First-principles data

compound, symmetry, system, theory, work function [eV]
In-Au-Sn compound InAu3Sn, Pmmn, "(1 0 0) slab, d_slab = 11.1 Å", GAM, 4.12
TiNb2Sn, F-43m, "(110) surface, 4.6 Å film", WC, 4.05
V-Al compound V2Al3, P4/m, "(1 0 0) slab, d_slab = 9.0 Å", optB86b-vdW, 4.06
LaCuIn3, I4mm, "(100) surface, 4.5 Å film", r²SCAN, 4.09
magnesium tin phosphide MgSnP, P4/nmm, "(1 0 0) slab, d_slab = 17.5 Å", r²SCAN, 3.90
Ti4Ga5Sn, P4/m, "(110) surface, 13.4 Å film", GGA-PBEsol, 3.73
Hf-Ni-Au compound Hf2Ni2Au, P4/mbm, "(1 0 0) slab, d_slab = 10.4 Å", LDA, 3.99
Pt-In compound Pt4In, Imma, "(0 0 1) slab, d_slab = 13.9 Å", r²SCAN, 4.66